{"compound": "ordered Cd0.5Zn0.5AsP", "space_group": "No. 20", "method": "HSE06 hybrid DFT", "calculated least direct gap [eV]": 1.37}
{"compound": "Al9O3N7", "space_group": "No. 160", "method": "HSE06 hybrid DFT", "calculated least direct gap [eV]": 2.85}
{"compound": "Na2VTe2 (sodium vanadium telluride)", "space_group": "No. 166", "method": "HSE06+D3", "calculated least direct gap [eV]": 2.69, "density [g/cm³]": 4.66, "energy above competing phases [meV/atom]": 209}
{"compound": "ZnGa2SiAs4", "space_group": "No. 121", "method": "HSE06 hybrid DFT", "calculated least direct gap [eV]": 1.68, "calculated band gap with spin-orbit coupling [eV]": 1.59}